Calculated properties

| Formula | Symmetry | Method | Smallest vertical gap to the next band up among states near the conduction band edge [eV] | Minimum directional electron effective mass [m_0] | Electron effective mass in the heaviest direction [m_0] | Energy separation between the CBM and the opposite-spin conduction band edge [eV] | CB to CB+1 separation ΔE at the CBM k-point [eV] | Minimum energy spacing between the highest and second-highest valence bands near the band edge [eV] |
|---|---|---|---|---|---|---|---|---|
| MgNiO3 | #148 | r2SCAN+U+rVV10 | 0.01 | 4.65 | 6.56 | 0.00 | 0.32 | 0.00 |